Calculated properties

an adlayer of hfac on Al/Cu-terminated η2-CuAl(001) (axes b < c < a), 1.48 nm² cell, hfac: hexafluoroacetylacetonate; rev-vdW-DF2 (remark: at best metastable in rev-vdW-DF2); work function Φ at 0.7 nm⁻² 5.03 eV; Δq_Bader per adsorbate (mean, negative for electron gain) at 0.7 nm⁻² -2.42 e; work function Φ at 2.0 nm⁻² 5.33 eV; Δq_Bader per adsorbate (mean, negative for electron gain) at 2.0 nm⁻² -1.97 e
m-zirconium(IV) oxide, Ir substitutional on Zr (IrZr), net spin 0 μB at charge -1 and 1 μB at charge -2; HISS (remark: a lower electronic state was found; one charge is never the lowest (negative U); such values missed their lab check); reorganization energy in charge state -1, from the optimized geometry of charge state -2 3.16 eV